| crystal | space group | method | elastic Debye temperature θD [K] |
|---|---|---|---|
| Na3H2F | Immm | PBE0-1/3+SOC | 498.2 |
| LiIn3Mn4Sn4 | I4mm | MACE-MPA-0 (machine-learned potential) | 193.6 |
| AlInZr2 | P4/mmm | DFT-PBEsol | 352.3 |
| Si7Ge | I-42m | DFT-PBEsol | 567.4 |
| Lu2B3C | Imm2 | DFT-PBEsol | 653.8 |
| Tl2CdGeS4 | I-42m | DFT (LDA) | 170.5 |
| WSrRa2O6 | C2/m | DFT-PBEsol | 226.6 |
| MoGeO2 | C2/m | rVV10 | 460.4 |